Simulation summary

solid Lu(hmds)(C5Me5)2, molecular crystal, space group P-3, 6 formula units per primitive cell, hypothetical packing copied from the La analogue | rev-vdW-DF2 | mean Lu-N bond length 2.194 Å | mean Lu-C bond length 2.648 Å | shortest intermolecular C-H contact 2.51 Å | shortest intermolecular H-H contact 2.15 Å | shortest intermolecular C-C contact 3.48 Å